First-principles data

compound & symmetry & case & theory & remark & result \\
\hline
FeWBaP₂ & I4̄m2 & - & PBEsol & - & density of electronic states g(E) within roughly 0.2 eV on either side of the Fermi level 0.644 states/eV per atom; spin polarization around the Fermi energy -10.51 %; highest spin magnetic moment among all atomic sites 1.854 Bohr magnetons \\
Zn₂IrGe & P6₃/mmc & (0001)-oriented surface, 8.2 Å thick film & rev-vdW-DF2 & - & density of electronic states g(E) within roughly 0.2 eV on either side of the Fermi level 0.253 states/eV per atom \\
GaZnNb & P4/nmm & (100)-oriented surface, 3.7 Å thick film & r²SCAN+SOC & doubtful & density of electronic states g(E) within roughly 0.2 eV on either side of the Fermi level 0.644 states/eV per atom \\
Pt₇V & I4/mmm & - & HSE06 & - & density of electronic states g(E) within roughly 0.2 eV on either side of the Fermi level 0.487 states/eV per atom; spin polarization around the Fermi energy 13.00 %; highest spin magnetic moment among all atomic sites 1.711 Bohr magnetons \\
Ru₂MnTa₃ & P4/mmm & - & r2SCAN & - & density of electronic states g(E) within roughly 0.2 eV on either side of the Fermi level 0.797 states/eV per atom \\
Sr2IrN2 & I4/mmm & (001) surface, 6.2 Å film & HSEsol & - & density of electronic states g(E) within roughly 0.2 eV on either side of the Fermi level 0.734 states/eV per atom \\
MoVTa₄ & P4/mmm & (101)-oriented surface, 12.1 Å thick film & r²SCAN+SOC & - & density of electronic states g(E) within roughly 0.2 eV on either side of the Fermi level 1.083 states/eV per atom \\
FeReP & - & (010)-cut slab, thickness t ≈ 8 Å & MS-PBEl & - & density of electronic states g(E) within roughly 0.2 eV on either side of the Fermi level 0.697 states/eV per atom; spin polarization around the Fermi energy -10.98 %; highest spin magnetic moment among all atomic sites 1.901 Bohr magnetons \\
Hf2GaN & R-3m & - & optB86b-vdW & - & density of electronic states g(E) within roughly 0.2 eV on either side of the Fermi level 0.363 states/eV per atom; ⟨vF⟩ 5.140 10⁵ m/s \\
AlRu₄Ta₂Ti & - & (110)-cut slab, ~9 Å thick, outermost Al replaced by Ga & HSE06 & - & density of electronic states g(E) within roughly 0.2 eV on either side of the Fermi level 0.280 states/eV per atom \\
In₂PdZr & Cmcm & - & optB88-vdW & - & density of electronic states g(E) within roughly 0.2 eV on either side of the Fermi level 0.597 states/eV per atom \\
HT-TiPtGe & Pnma & (010) surface, 5.8 Å film & PBEsol & - & density of electronic states g(E) within roughly 0.2 eV on either side of the Fermi level 1.061 states/eV per atom \\
CoIr₂Mn & I4̄m2 & - & TM & - & density of electronic states g(E) within roughly 0.2 eV on either side of the Fermi level 0.894 states/eV per atom; ⟨vF⟩ 3.488 10⁵ m/s; spin polarization around the Fermi energy 26.23 %; highest spin magnetic moment among all atomic sites 2.502 Bohr magnetons \\
Sn₄Ir₃ & R3̄m & (101̄1)-oriented surface, 7.1 Å thick film & HSE06 & doubtful & density of electronic states g(E) within roughly 0.2 eV on either side of the Fermi level 0.346 states/eV per atom \\
LaZn3Si & I4mm & (100) surface, 4.2 Å film & BEEF-vdW & - & density of electronic states g(E) within roughly 0.2 eV on either side of the Fermi level 0.682 states/eV per atom \\
SrNiAl2 & R-3m & - & PBEsol & - & density of electronic states g(E) within roughly 0.2 eV on either side of the Fermi level 0.758 states/eV per atom; ⟨vF⟩ 3.955 10⁵ m/s; Voigt–Reuss–Hill shear modulus 35.57 GPa; VRH-averaged elastic modulus E 88.67 GPa; elastic stiffness coefficient c11 151.7 GPa; elastic stiffness coefficient c12 33.85 GPa \\